First-principles data

ordered Sr0.5Ca0.5LaAgSe3 [Pm] | DFT-r2SCAN | ΔEf: -1.8 eV atom⁻¹
CoNi6Sb [P4/mmm], +0.5% biaxial strain in the (110) plane | PET-OMat-S (machine-learned potential) | volume: 12 Å3/atom
YCuSi [P4/nmm] | DFT-r2SCAN | DOS near EF (about ±0.2 eV): 0.327 states/eV per atom
GeS2 [P3121] | DFT-HSE06 | calculated bandgap energy: 3.1 eV [experiment: GeS2 (phase not stated): band gap = 3.4 eV]
TaNb2Co2Al7 [Cm] | SevenNet-0 (machine-learned potential) | ΔEf: -0.3 eV atom⁻¹
silver dicyanamide [Cmcm], +2% uniaxial strain along [001], other dimensions held | TASK | effective mass of electrons: 0.47 m₀
MoCo3Si4 [R3], -3% biaxial strain in the (10-10) plane | DFT-r2SCAN | DOS near EF (about ±0.2 eV): 0.714 states/eV per atom | mean in-plane stress σ∥ (positive = tensile): -12.55 GPa
Sr2TiBiSe6 [R-3] | DFT-HSE06 | DOS near EF (about ±0.2 eV): 0.486 states/eV per atom